Simulation summary

GGA-PBEsol gives ordered RbInSi0.5Ge1.5O6 (P1) an energy of formation of -1.91 eV/atom.
GGA-PBEsol gives Zn3NCl2I (Pm) a mean electron mass of 0.25 m_e.
rVV10 gives SnSiC3 (R-3m) a density of states within about 0.2 eV of the Fermi level of 0.123 states/eV per atom.
CHGNet 0.3.0 (machine-learned potential) gives Mn2CoGe (F-43m) (remark: without LO-TO splitting) a top optical phonon of 147 cm-1.